a dielectric-dependent hybrid + SOC gives the SrSnO3/PbSnO3 heterojunction on a (001) SrHfO3 substrate a VBO (first layer − the second layer) of -1.16 eV, a calculated energy gap of the first layer of 4.11 eV and a calculated energy gap of the second layer of 3.03 eV.
r2SCAN+rVV10 with HSE06 band edges gives PbSe(100) on LaN(100) a VBO (film − the substrate) of 0.367 eV and a CBO (film − the substrate) of 0.0357 eV.